Relaxed structures from a DFT study of interstitial H near the interface of Si3N4 on GaN(1-100)

They can include metastable forms and reference structures, such as a clean host or a free molecule. Learned potentials proposed many of the starting structures, and made any amorphous part.

A periodic cell (Ga80H19N150Si50, net moment 1 μB), relaxed in r2SCAN:
299
Lattice="12.7344 0 0 0 10.3688 0 -0.7444 -0.0573 24.4299" pbc="T T T"
H 7.717 9.931 0.004
Ga 4.676 2.407 0.46
Ga 10.944 2.444 0.537
Ga 7.785 2.582 0.473
N 4.575 4.461 0.508
N 1.419 9.601 0.606
Ga 1.456 2.527 0.674
N 1.287 4.575 0.7
N 7.691 4.612 0.694
N 10.842 9.694 0.692
N 10.828 4.465 0.753
N 4.739 9.691 0.847
Ga 1.268 7.689 0.923
Ga 10.834 7.733 0.948
Ga 4.546 7.753 0.931
Ga 7.715 7.739 0.999
N 7.771 9.669 0.988
N 9.339 1.956 1.541
Ga 12.54 10.335 1.537
N 3.092 1.928 1.594
N 12.538 1.919 1.561
N 6.248 1.992 1.576
Ga 2.938 5.131 1.599
Ga 3.025 10.337 1.647
Ga 6.102 5.135 1.699
Ga 12.444 5.142 1.716
N 2.912 7.083 1.745
Ga 9.361 0.02 1.753
Ga 6.217 0.057 1.81
Ga 9.291 5.139 1.768
N 6.097 7.069 1.83
N 9.281 7.077 1.888
N 12.413 7.101 1.854
Ga 12.519 2.536 3.45
N 2.969 4.506 3.443
N 12.524 9.713 3.425
Ga 3.018 2.552 3.454
Ga 6.177 2.568 3.466
Ga 9.337 2.551 3.46
N 6.127 4.507 3.508
N 12.488 4.487 3.523
N 2.976 9.692 3.472
N 9.302 4.491 3.558
Ga 2.935 7.731 3.576
Ga 6.122 7.749 3.63
Ga 12.476 7.758 3.634
N 6.164 9.708 3.59
N 9.355 9.712 3.558
Ga 9.311 7.752 3.666
N 1.398 1.925 4.371
N 4.589 1.926 4.411
N 7.757 1.928 4.414
N 10.933 1.921 4.398
Ga 1.368 5.134 4.418
Ga 4.532 5.149 4.439
Ga 1.374 10.343 4.389
Ga 10.962 10.343 4.436
Ga 10.909 5.138 4.478
Ga 7.712 5.151 4.475
N 1.352 7.091 4.482
N 4.519 7.101 4.494
N 7.707 7.1 4.529
N 10.9 7.091 4.539
Ga 4.548 10.345 4.451
Ga 7.76 10.35 4.481
Ga 1.384 2.552 6.243
N 1.373 9.693 6.231
Ga 10.932 2.547 6.269
Ga 4.569 2.564 6.268
Ga 7.746 2.56 6.278
N 1.378 4.504 6.261
N 4.549 4.514 6.275
N 7.718 4.507 6.298
N 10.908 4.496 6.305
Ga 1.361 7.735 6.309
Ga 4.536 7.747 6.324
Ga 7.716 7.744 6.349
N 4.541 9.701 6.273
N 7.749 9.697 6.29
N 10.949 9.69 6.27
Ga 10.904 7.734 6.354
N -0.2 1.909 7.192
N 2.972 1.926 7.189
N 6.153 1.933 7.214
N 9.341 1.915 7.2
Ga -0.217 5.128 7.203
Ga 2.962 5.148 7.21
Ga 9.308 5.135 7.232
Ga 6.133 5.153 7.228
N 2.947 7.1 7.225
N 6.122 7.106 7.247
N 9.302 7.087 7.249
N 12.508 7.082 7.223
Ga -0.196 10.326 7.193
Ga 2.947 10.341 7.182
Ga 6.145 10.349 7.171
Ga 9.35 10.331 7.18
Ga 2.979 2.576 9.036
N -0.214 4.477 9.038
Ga -0.247 7.718 9.045
Ga 2.948 7.749 9.047
N -0.185 9.672 9.03
N 2.956 9.703 9.015
N 6.147 9.717 8.981
N 9.34 9.672 8.99
Ga -0.195 2.527 9.051
Ga 9.34 2.545 9.054
Ga 6.158 2.585 9.069
N 2.981 4.524 9.057
N 6.14 4.528 9.066
N 9.287 4.492 9.07
Ga 9.28 7.719 9.08
Ga 6.127 7.763 9.076
Ga 4.562 0.027 9.872
Ga 7.751 -0.024 9.875
Ga 10.906 5.087 9.949
N 10.886 7.039 9.941
N 1.347 7.083 9.947
Ga 10.932 10.282 9.91
N 1.415 1.9 9.994
N 7.756 1.938 10.003
N 10.944 1.867 9.972
N 4.551 1.985 10.013
Ga 1.374 5.125 9.961
Ga 7.704 5.149 10.044
Ga 4.571 5.169 10.016
N 4.529 7.12 9.984
N 7.688 7.099 10.043
Ga 1.393 10.316 9.994
N 7.752 9.679 11.645
N 4.61 9.774 11.647
Ga 1.29 7.73 11.745
N 10.942 9.579 11.694
Ga 1.454 2.518 11.832
Ga 10.968 2.451 11.822
N 10.895 4.393 11.756
N 1.401 4.463 11.788
Ga 10.826 7.638 11.758
Ga 4.483 7.816 11.778
Ga 7.793 2.592 11.859
Ga 4.561 2.668 11.87
N 7.653 4.544 11.91
N 4.604 4.616 11.888
Ga 7.644 7.755 11.894
N 1.427 9.686 11.86
Ga 6.22 0.048 12.545
N -0.309 6.957 12.634
Ga 9.354 10.141 12.619
N 6.168 1.968 12.655
Ga -0.241 4.957 12.703
N 2.848 7.1 12.706
Ga -0.235 10.241 12.749
N 9.378 1.729 12.794
N -0.101 1.845 12.752
Ga 9.328 4.955 12.784
Ga 2.937 5.166 12.76
N 9.264 6.938 12.773
Ga 3.132 10.33 12.765
N 5.993 7.369 12.943
N 3.029 1.923 12.982
Ga 6.118 5.297 13.036
H 6.16 2.147 13.661
H 11.965 9.891 14.142
Si 2.663 7.985 14.223
N 3.835 9.17 14.155
N 8.964 9.203 14.216
N -0.32 4.038 14.347
Si -0.305 7.419 14.296
N 9.291 3.881 14.374
N 3.157 4.345 14.416
Si 9.275 7.545 14.444
Si 5.448 8.555 14.355
N 6.364 9.972 14.377
Si 9.576 2.19 14.507
Si -0.115 2.377 14.452
Si 2.905 2.657 14.638
N 1.05 8.45 14.617
N 6.018 4.994 14.996
N 10.877 7.513 14.969
N 11.16 1.777 15.133
Si 7.87 10.041 15.186
N 1.393 2.144 15.392
N 0.28 6.283 15.419
H 11.165 0.847 15.538
Si 4.471 4.418 15.514
N 8.421 6.325 15.506
N 8.572 1.232 15.631
N 2.869 7.142 15.684
N 4.268 2.646 15.799
Si -0.366 4.819 15.841
N 5.572 7.575 15.76
Si 9.174 4.684 15.853
Si 6.758 6.306 16.029
H 10.934 7.286 15.954
Si 1.268 7.439 16.086
H 7.322 3.52 16.454
N 10.772 4.851 16.513
N 7.685 9.044 16.551
Si 4.186 7.112 16.68
H 6.71 8.793 16.687
N 2.227 0.105 16.884
N 8.244 3.565 16.89
N 4.253 5.367 16.978
Si 1.609 1.752 17.123
H 1.585 4.859 17.099
N 0.642 4.503 17.227
Si 8.643 1.886 17.29
Si 4.419 2.229 17.457
N 0.79 8.018 17.564
H 9.906 9.759 17.584
Si 1.034 9.718 17.835
N 6.598 6.257 17.919
Si 8.53 9.465 17.947
N 12.041 9.95 17.931
N 4.783 0.589 18.028
N 2.843 2.504 18.133
Si 10.859 5.346 18.117
N 3.832 8.092 18.074
Si 3.424 9.838 18.088
N 5.62 3.284 18.221
Si 5.359 5.084 18.234
N 7.738 0.662 18.31
N 0.231 2.001 18.266
N 10.095 2.118 18.272
N 10.899 7.042 18.298
Si 12.078 8.216 18.458
Si 11.495 1.05 18.697
Si 0.364 3.703 18.714
H 2.272 6.216 18.842
Si 6.209 0.255 19.023
N 9.329 5.141 18.975
N 8.454 8.08 18.977
N 11.572 4.228 19.237
N 2.083 9.847 19.228
Si 6.858 7.507 19.281
Si 9.955 3.523 19.398
Si 9.541 6.846 19.383
Si 3.375 6.998 19.389
N 6.022 8.988 19.418
N 4.69 5.816 19.688
Si 2.736 2.849 19.85
Si 5.818 2.748 19.875
N 1.572 4.161 19.908
H 7.473 4.387 19.895
N -0.157 8.362 20.072
H 5.288 8.92 20.119
N 11.033 0.449 20.352
N 6.044 1.163 20.502
N 4.316 3.189 20.482
Si 1.471 8.931 20.504
N 6.936 3.849 20.582
N 2.812 7.825 20.808
N 9.435 2.834 20.918
H 12.048 3.365 20.946
N 2.09 1.809 21.017
Si 4.702 4.734 21.027
N 9.947 6.883 21.015
N 6.868 7.202 21.028
H 10.634 6.152 21.227
Si 11.867 9.506 21.16
H 7.42 6.383 21.273
H 2.746 1.143 21.404
Si 10.601 1.705 21.543
N 12.075 2.536 21.529
Si 1.72 4.965 21.462
N 0.69 9.778 21.8
Si 8.021 3.247 21.865
N 3.335 5.079 21.902
Si 0.922 2.325 22.155
Si 5.878 1.023 22.286
H 5.653 6.122 22.29
N 1.173 6.392 22.354
Si 9.798 7.834 22.395
H 11.552 3.916 22.466
Si 2.576 7.51 22.507
Si 6.96 8.306 22.452
N 10.992 9.058 22.54
N 5.596 5.127 22.603
N 8.529 9.047 22.633
N 1.166 3.923 22.661
N 5.743 9.594 22.663
N 8.46 4.624 22.839
N 11.444 4.865 22.845
N 7.073 2.163 22.896
N 2.68 9.211 23.096
N 10.121 1.326 23.18
N 4.42 1.263 23.284
Si 0.315 5.213 23.441
Si 3.982 5.3 23.448
Si 9.845 10.028 23.393
Si 1.192 10.089 23.384
Si 4.183 9.934 23.533
N 0.983 1.393 23.562
Si 9.966 5.166 23.594
Si 7.083 5.372 23.582
N 9.886 6.828 23.742
N 3.711 6.936 23.653
N 6.924 7.064 23.668
H 0.001 6.785 24.1

A periodic cell (Ga80H19N150Si50, charge +1), relaxed in HSE06:
299
Lattice="12.7344 0 0 0 10.3688 0 -0.7444 -0.0573 24.4299" pbc="T T T"
Ga 4.676 2.416 0.464
Ga 10.943 2.439 0.53
Ga 7.786 2.577 0.461
N 4.547 4.468 0.535
N 1.428 9.607 0.616
Ga 1.464 2.525 0.662
N 10.824 4.462 0.742
N 1.289 4.577 0.703
N 7.692 4.618 0.702
N 10.845 9.691 0.69
Ga 1.266 7.689 0.908
Ga 10.834 7.73 0.929
Ga 4.531 7.759 0.938
N 4.739 9.696 0.854
Ga 7.717 7.744 1.02
N 7.77 9.665 0.975
N 9.339 1.955 1.541
Ga 12.545 10.337 1.528
N 3.092 1.932 1.602
N 12.541 1.921 1.555
N 6.253 1.997 1.58
Ga 2.939 5.129 1.594
Ga 3.027 10.343 1.645
Ga 9.361 0.02 1.741
Ga 6.095 5.127 1.697
Ga 9.286 5.135 1.75
Ga 12.441 5.141 1.701
N 2.906 7.083 1.739
Ga 6.218 0.062 1.803
N 6.099 7.069 1.827
N 12.404 7.102 1.842
N 9.276 7.078 1.871
Ga 12.52 2.54 3.442
N 2.967 4.513 3.445
N 12.525 9.718 3.419
Ga 3.019 2.558 3.455
Ga 6.18 2.572 3.466
Ga 9.339 2.557 3.455
N 6.126 4.513 3.509
N 9.304 4.498 3.547
N 12.488 4.492 3.513
N 2.977 9.698 3.47
N 9.354 9.715 3.548
Ga 2.932 7.735 3.57
Ga 6.123 7.752 3.629
Ga 12.474 7.76 3.621
N 6.167 9.714 3.584
Ga 9.311 7.754 3.658
N 1.398 1.931 4.368
N 4.59 1.931 4.41
N 7.76 1.933 4.41
N 10.935 1.926 4.391
Ga 1.366 5.138 4.413
Ga 4.531 5.153 4.44
Ga 1.375 10.346 4.386
Ga 4.551 10.349 4.447
Ga 10.962 10.347 4.429
Ga 10.91 5.14 4.47
Ga 7.715 5.154 4.471
N 1.349 7.098 4.474
N 4.519 7.107 4.488
N 7.709 7.105 4.523
N 10.899 7.097 4.529
Ga 7.762 10.354 4.477
Ga 1.385 2.557 6.241
N 1.375 9.699 6.226
Ga 4.571 2.568 6.268
Ga 7.749 2.565 6.277
Ga 10.935 2.551 6.265
N 1.379 4.51 6.255
N 4.551 4.52 6.272
N 7.722 4.513 6.292
N 10.911 4.501 6.296
Ga 1.362 7.739 6.305
Ga 7.719 7.747 6.347
Ga 10.906 7.737 6.348
Ga 4.538 7.751 6.322
N 4.544 9.707 6.267
N 7.752 9.702 6.283
N 10.951 9.696 6.26
Ga 6.148 -0.017 7.169
N -0.198 1.915 7.186
N 2.973 1.932 7.184
N 6.156 1.939 7.208
N 9.345 1.921 7.193
Ga -0.216 5.132 7.201
Ga 9.312 5.139 7.231
Ga 2.963 5.152 7.209
Ga 6.136 5.157 7.228
N 2.948 7.106 7.219
N 6.124 7.112 7.241
N 9.306 7.092 7.244
N 12.509 7.089 7.216
Ga -0.194 10.329 7.191
Ga 2.949 10.345 7.18
Ga 9.354 10.335 7.177
Ga 2.981 2.58 9.037
N -0.21 4.483 9.033
Ga -0.242 7.721 9.046
Ga 2.951 7.752 9.048
N -0.181 9.678 9.023
N 2.959 9.708 9.008
N 6.151 9.721 8.975
N 9.345 9.677 8.982
Ga -0.191 2.531 9.053
Ga 9.346 2.549 9.054
Ga 6.162 2.589 9.07
N 2.983 4.529 9.051
N 6.144 4.532 9.061
N 9.294 4.497 9.065
Ga 9.286 7.722 9.08
Ga 6.131 7.766 9.078
Ga 4.566 0.029 9.872
Ga 7.756 -0.021 9.873
N 10.892 7.044 9.939
N 1.351 7.09 9.947
Ga 10.936 10.286 9.91
N 1.418 1.905 9.992
N 7.761 1.942 9.995
N 10.949 1.872 9.969
N 4.553 1.988 10.007
Ga 1.378 5.129 9.964
Ga 10.911 5.091 9.952
Ga 4.575 5.172 10.016
Ga 7.709 5.151 10.045
N 4.532 7.125 9.982
N 7.693 7.103 10.036
Ga 1.397 10.319 9.993
N 7.76 9.681 11.638
N 4.615 9.776 11.642
N 10.949 9.583 11.688
Ga 1.459 2.521 11.838
Ga 10.976 2.455 11.828
N 10.902 4.397 11.754
N 1.407 4.466 11.786
Ga 10.835 7.641 11.764
Ga 1.297 7.732 11.753
Ga 4.486 7.82 11.784
Ga 7.798 2.592 11.86
Ga 4.566 2.668 11.874
N 7.659 4.545 11.907
N 4.609 4.615 11.882
Ga 7.653 7.76 11.896
N 1.434 9.69 11.854
Ga 6.227 0.044 12.542
N 6.174 1.964 12.646
N -0.299 6.96 12.636
Ga 9.361 10.143 12.618
Ga -0.234 4.96 12.709
N 2.855 7.098 12.705
Ga -0.228 10.244 12.747
N 9.383 1.734 12.788
N -0.095 1.85 12.754
Ga 9.333 4.957 12.788
Ga 2.944 5.164 12.763
N 9.271 6.939 12.765
Ga 3.139 10.331 12.766
N 6.002 7.368 12.934
N 3.034 1.927 12.983
Ga 6.12 5.298 13.038
H 6.166 2.139 13.651
N 3.847 9.162 14.138
H 11.969 9.87 14.138
Si 2.675 7.98 14.227
N 8.968 9.197 14.203
Si -0.295 7.422 14.301
Si 5.46 8.551 14.348
N 9.303 3.881 14.371
N -0.305 4.046 14.353
N 3.172 4.348 14.416
Si 9.281 7.541 14.44
N 6.375 9.967 14.368
Si 9.585 2.192 14.506
Si -0.105 2.385 14.458
Si 2.911 2.666 14.649
N 1.062 8.449 14.617
N 6.018 4.999 14.992
N 10.882 7.506 14.962
N 11.169 1.777 15.122
Si 7.881 10.039 15.179
N 1.401 2.151 15.4
N 0.287 6.294 15.432
H 11.175 0.85 15.528
Si 4.476 4.427 15.526
N 8.424 6.319 15.49
N 8.588 1.227 15.625
N 2.879 7.154 15.695
N 4.267 2.659 15.813
Si -0.361 4.827 15.85
N 5.581 7.579 15.753
Si 9.181 4.682 15.853
H 10.939 7.268 15.944
Si 6.761 6.306 16.021
Si 1.277 7.453 16.095
H 7.329 3.521 16.465
N 10.777 4.852 16.516
N 7.699 9.044 16.542
Si 4.201 7.123 16.688
H 6.727 8.783 16.669
N 2.225 0.119 16.912
N 8.257 3.558 16.884
N 4.268 5.38 16.989
Si 1.614 1.765 17.139
H 1.571 4.881 17.127
N 0.635 4.509 17.242
Si 8.654 1.881 17.286
Si 4.414 2.249 17.473
N 0.8 8.029 17.576
H 9.911 9.78 17.595
N 6.613 6.263 17.894
Si 8.531 9.471 17.942
Si 1.038 9.727 17.866
N 4.777 0.611 18.043
N 12.045 9.949 17.957
N 2.841 2.531 18.146
Si 10.87 5.338 18.123
N 3.854 8.108 18.082
Si 3.427 9.851 18.103
N 5.617 3.298 18.237
Si 5.375 5.097 18.246
N 7.738 0.67 18.301
N 0.236 2.002 18.276
N 10.098 2.11 18.281
N 10.913 7.033 18.312
Si 12.086 8.214 18.471
Si 11.502 1.053 18.709
Si 0.367 3.703 18.726
H 2.342 6.192 18.857
Si 6.212 0.284 19.02
N 9.336 5.133 18.973
N 8.46 8.079 18.961
N 11.571 4.215 19.247
Si 6.857 7.51 19.25
N 2.093 9.847 19.249
Si 9.958 3.517 19.399
Si 9.538 6.84 19.377
Si 3.427 7.003 19.401
N 6.051 9.013 19.41
N 4.776 5.863 19.711
Si 5.787 2.778 19.896
Si 2.749 2.897 19.861
N 1.564 4.186 19.924
H 7.493 4.365 19.892
N -0.145 8.364 20.085
H 5.284 8.925 20.068
N 11.059 0.468 20.374
N 6.024 1.189 20.508
N 4.309 3.271 20.506
Si 1.485 8.916 20.519
N 6.94 3.86 20.588
N 2.832 7.827 20.812
N 9.439 2.827 20.925
H 12.062 3.348 20.942
N 2.083 1.828 20.994
N 9.964 6.884 21.004
N 6.886 7.243 20.998
Si 4.787 4.801 21.104
H 10.671 6.175 21.213
Si 11.881 9.51 21.168
H 2.684 1.084 21.308
H 7.066 6.299 21.303
Si 1.751 4.984 21.473
Si 10.615 1.714 21.558
N -0.659 2.564 21.586
N 0.703 9.767 21.816
Si 8.017 3.229 21.857
N 3.357 5.216 21.88
Si 0.942 2.33 22.157
Si 5.875 1.04 22.288
Si 6.958 8.362 22.348
N 1.198 6.395 22.399
Si 9.778 7.827 22.373
H 11.564 3.961 22.452
Si 2.654 7.449 22.499
N 10.976 9.048 22.532
N 8.516 9.036 22.642
N 1.211 3.927 22.671
N 5.573 4.851 22.696
N 5.744 9.612 22.655
N 8.447 4.612 22.837
N 7.11 2.122 22.907
N 11.454 4.899 22.864
N 2.698 9.169 23.117
N 10.13 1.32 23.195
N 4.43 1.265 23.307
Si 0.337 5.208 23.445
Si 4.051 5.261 23.438
Si 9.851 10.024 23.393
Si 1.219 10.076 23.388
Si 7 5.259 23.521
Si 4.181 9.938 23.535
N 1.02 1.386 23.562
Si 9.949 5.168 23.582
H 5.69 7.048 23.582
N 6.733 7.066 23.628
N 9.77 6.827 23.736
N 3.835 6.934 23.663
H -0.026 6.816 24.084
H 6.963 9.856 24.419

A periodic cell (Ga80H19N150Si50, net moment 1 μB), relaxed in HSE06:
299
Lattice="12.7344 0 0 0 10.3688 0 -0.7444 -0.0573 24.4299" pbc="T T T"
Ga 7.826 2.566 0.443
Ga 4.712 2.417 0.456
N 4.569 4.469 0.536
Ga 11.032 2.521 0.571
Ga 1.495 2.528 0.667
N 1.305 4.587 0.718
N 7.7 4.585 0.699
N 1.453 9.627 0.656
N 10.85 4.501 0.774
N 4.739 9.682 0.838
N 10.97 9.717 0.765
Ga 1.303 7.7 0.932
Ga 4.565 7.742 0.925
Ga 7.725 7.708 0.919
Ga 10.883 7.75 0.929
N 7.799 9.634 0.959
N 9.392 1.959 1.531
N 3.126 1.935 1.604
N 12.601 1.948 1.616
N 6.286 1.976 1.57
Ga 2.969 5.139 1.592
Ga 3.059 10.344 1.65
Ga 12.607 10.364 1.604
Ga 9.392 0.014 1.714
Ga 6.118 5.123 1.685
Ga 9.287 5.151 1.739
Ga 12.465 5.169 1.723
Ga 6.245 0.037 1.763
N 2.936 7.088 1.767
N 6.122 7.06 1.825
N 9.299 7.092 1.844
N 12.442 7.117 1.871
Ga 6.205 2.564 3.448
Ga 9.364 2.559 3.439
Ga 3.045 2.562 3.454
Ga 12.556 2.558 3.474
N 2.985 4.516 3.452
N 6.143 4.506 3.508
N 9.32 4.503 3.545
N 12.509 4.507 3.536
N 2.999 9.704 3.485
N 9.378 9.722 3.544
N 12.562 9.726 3.476
Ga 2.959 7.74 3.58
Ga 6.148 7.75 3.608
Ga 9.324 7.759 3.627
Ga 12.499 7.769 3.642
N 6.187 9.714 3.568
N 1.432 1.938 4.395
N 4.617 1.932 4.412
N 7.784 1.934 4.406
N 10.956 1.934 4.402
Ga 1.391 5.147 4.422
Ga 4.554 5.154 4.434
Ga 4.58 10.349 4.441
Ga 1.41 10.354 4.414
Ga 10.976 10.353 4.434
Ga 10.92 5.15 4.469
Ga 7.73 5.153 4.461
N 1.376 7.104 4.495
N 4.547 7.108 4.496
N 7.73 7.106 4.518
N 10.909 7.106 4.531
Ga 7.782 10.353 4.46
Ga 1.405 2.562 6.255
Ga 4.589 2.569 6.264
Ga 7.763 2.565 6.266
Ga 10.945 2.555 6.266
N 1.393 4.514 6.268
N 4.564 4.521 6.275
N 7.733 4.513 6.29
N 10.919 4.506 6.301
Ga 1.378 7.742 6.317
Ga 7.733 7.748 6.336
Ga 10.913 7.741 6.345
Ga 4.556 7.752 6.32
N 1.393 9.702 6.252
N 4.56 9.709 6.271
N 7.764 9.704 6.278
N 10.961 9.7 6.272
Ga 6.163 -0.016 7.167
N -0.186 1.918 7.194
N 2.993 1.933 7.195
N 6.172 1.939 7.21
N 9.355 1.922 7.198
Ga -0.207 5.135 7.201
Ga 9.319 5.14 7.228
Ga 2.978 5.153 7.212
Ga 6.149 5.158 7.224
N -0.217 7.091 7.221
N 2.966 7.107 7.229
N 6.14 7.112 7.245
N 9.314 7.094 7.247
Ga -0.185 10.332 7.197
Ga 2.97 10.346 7.189
Ga 9.361 10.336 7.177
Ga 2.99 2.579 9.041
N -0.209 4.482 9.036
Ga -0.241 7.72 9.047
N -0.18 9.677 9.032
N 2.968 9.707 9.019
N 6.157 9.721 8.977
N 9.345 9.677 8.987
Ga -0.188 2.53 9.055
Ga 9.348 2.547 9.053
Ga 6.169 2.587 9.068
N 2.988 4.528 9.057
N 6.148 4.531 9.062
N 9.295 4.496 9.066
Ga 9.287 7.721 9.079
Ga 2.959 7.751 9.052
Ga 6.137 7.764 9.077
Ga 4.574 0.026 9.877
Ga 7.758 -0.024 9.879
N 10.892 7.042 9.941
N 1.354 7.088 9.948
Ga 10.936 10.283 9.914
N 1.422 1.903 9.994
N 7.765 1.94 10.001
N 10.95 1.87 9.973
N 4.561 1.986 10.013
Ga 1.379 5.127 9.962
Ga 7.711 5.149 10.045
Ga 10.911 5.088 9.951
Ga 4.58 5.17 10.016
N 4.539 7.122 9.988
N 7.696 7.101 10.041
Ga 1.4 10.316 9.995
N 7.753 9.678 11.645
N 4.615 9.771 11.649
N 10.941 9.577 11.694
Ga 10.968 2.449 11.831
Ga 1.454 2.516 11.838
N 10.894 4.391 11.755
N 1.399 4.46 11.783
Ga 10.824 7.635 11.764
Ga 1.29 7.727 11.754
Ga 4.481 7.815 11.79
Ga 7.794 2.586 11.864
Ga 4.564 2.661 11.877
N 7.652 4.539 11.906
N 4.604 4.609 11.882
Ga 7.645 7.755 11.899
N 1.427 9.684 11.857
Ga 6.223 0.037 12.558
N -0.309 6.951 12.631
Ga 9.354 10.135 12.628
N 6.17 1.958 12.655
Ga -0.242 4.952 12.707
N 2.847 7.093 12.709
N 9.377 1.725 12.794
N -0.103 1.845 12.753
Ga 9.325 4.949 12.789
Ga 2.936 5.158 12.758
N 9.259 6.931 12.767
Ga -0.235 10.238 12.753
Ga 3.132 10.323 12.763
N 5.995 7.362 12.941
N 3.026 1.915 12.977
Ga 6.112 5.291 13.037
H 6.164 2.139 13.659
N 3.833 9.156 14.139
H 11.947 9.882 14.143
Si 2.654 7.978 14.231
N 8.951 9.185 14.21
Si -0.313 7.411 14.295
N 9.284 3.869 14.369
N -0.318 4.04 14.35
N 3.153 4.328 14.401
Si 9.259 7.528 14.445
Si 5.443 8.544 14.359
N 6.365 9.956 14.386
Si 9.573 2.182 14.514
Si -0.116 2.379 14.458
Si 2.894 2.647 14.645
N 1.037 8.448 14.606
N 5.997 4.979 14.982
N 10.864 7.492 14.957
N 11.159 1.775 15.125
Si 7.874 10.025 15.2
N 1.387 2.135 15.393
N 0.274 6.288 15.425
Si 4.452 4.406 15.512
N 8.392 6.306 15.491
H 11.168 0.86 15.557
N 8.582 1.214 15.637
N 2.847 7.166 15.703
N 4.245 2.64 15.809
Si -0.373 4.822 15.849
N 5.553 7.564 15.759
Si 9.157 4.672 15.851
H 10.925 7.266 15.941
Si 6.724 6.279 16.024
Si 1.243 7.462 16.1
H 7.308 3.503 16.438
N 10.758 4.855 16.501
N 7.696 9.021 16.559
Si 4.169 7.111 16.696
H 6.722 8.756 16.673
N 2.182 0.108 16.927
N 8.228 3.549 16.873
N 4.218 5.359 16.953
Si 1.59 1.761 17.141
H 1.577 4.855 17.093
N 0.639 4.494 17.224
Si 8.633 1.878 17.301
Si 4.388 2.222 17.476
N 0.726 8.042 17.564
H 9.882 9.742 17.673
N 6.542 6.226 17.887
Si 0.981 9.733 17.876
N 11.991 9.974 17.942
N 4.733 0.583 18.045
Si 8.494 9.444 17.985
N 2.819 2.519 18.145
Si 10.829 5.354 18.104
N 3.795 8.089 18.09
Si 3.37 9.833 18.126
N 5.585 3.269 18.237
Si 5.291 5.054 18.234
N 7.709 0.657 18.302
N 0.219 2.011 18.269
N 10.075 2.128 18.287
N 10.846 7.048 18.289
Si 12.01 8.237 18.458
Si 11.484 1.08 18.717
Si 0.362 3.71 18.722
H 2.188 6.233 18.795
Si 6.177 0.264 19.017
N 9.308 5.123 18.966
N 8.4 8.043 19.009
N 11.566 4.252 19.215
Si 6.788 7.468 19.216
N 2.019 9.829 19.268
Si 9.967 3.53 19.418
Si 9.509 6.821 19.408
Si 3.307 6.967 19.383
N 6.018 8.989 19.374
N 4.579 5.752 19.647
H 7.528 4.307 19.848
Si 5.791 2.759 19.909
Si 2.748 2.87 19.867
N 1.563 4.164 19.927
H 5.203 8.895 19.97
N -0.25 8.395 20.08
N 11.064 0.536 20.372
N 6.006 1.157 20.5
N 4.307 3.23 20.524
Si 1.388 8.909 20.548
N 6.991 3.805 20.557
N 2.728 7.793 20.801
H -0.552 3.503 20.936
N 6.576 7.048 20.883
N 2.161 1.781 21.034
N 9.504 2.866 20.967
N 10.004 6.858 21.011
Si 4.71 4.784 21.095
H 6.832 6.106 21.141
H 10.747 6.186 21.195
Si 11.762 9.537 21.168
N -0.52 2.608 21.397
H 2.912 1.289 21.502
Si 1.726 4.973 21.478
Si 10.743 1.813 21.571
Si 8.042 3.225 21.867
N 3.32 5.218 21.895
N 0.568 9.687 21.887
Si 0.992 2.327 22.147
Si 5.872 0.983 22.277
Si 6.63 8.086 22.296
N 1.125 6.372 22.375
Si 9.685 7.799 22.374
N 10.656 9.21 22.431
H 11.575 3.899 22.477
Si 2.582 7.434 22.5
N 8.213 8.59 22.536
N 5.623 9.529 22.595
N 1.238 3.91 22.701
N 5.55 4.796 22.664
N 7.115 2.093 22.882
N 8.45 4.595 22.867
N 11.461 4.826 22.889
N 2.644 9.174 23.092
N 4.432 1.241 23.3
N 10.514 1.503 23.266
Si 4.064 5.283 23.435
Si 1.186 10.074 23.407
Si 0.337 5.175 23.455
Si 6.966 5.264 23.511
Si 4.141 9.911 23.511
H 8.496 0.187 23.593
N 1.031 1.389 23.557
Si 9.959 5.167 23.589
N 6.773 6.963 23.616
Si 9.93 10.291 23.555
N 9.938 6.838 23.733
N 3.732 6.923 23.668
H 0.039 6.857 24.093
H 7.059 9.817 24.399
